First-principles data

* Rh3Pb2Sb (space group P6/mmm): r2SCAN mass per unit volume 11.43 g/cm3, E_compound − E_competing phases 134 meV atom⁻¹, E_coh per atom 4.25 eV per atom, Fermi-level density of states 0.40 per eV per atom
* rock-salt HfN (space group Fm-3m), no spin: r²SCAN+rVV10 mass per unit volume 13.89 g/cm3, E_coh per atom 7.71 eV per atom, Fermi-level density of states 0.295 per eV per atom; vs experimental value: HfN (NaCl type, Fm-3m): density 13.8 g/cm³ (X-ray density); HfN (cubic, Fm-3m): cohesive energy 7.57 eV per atom (atomization energy from thermochemical data at 298 K)
* VNb (space group Pm-3m): r2SCAN mass per unit volume 7.44 g/cm3, E_compound − E_competing phases 77 meV atom⁻¹, E_coh per atom 5.52 eV per atom, Fermi-level density of states 1.57 per eV per atom
* PtCuPS2 (space group Cmc21): r2SCAN mass per unit volume 7.08 g/cm3, E_compound − E_competing phases -45 meV atom⁻¹, E_coh per atom 4.32 eV per atom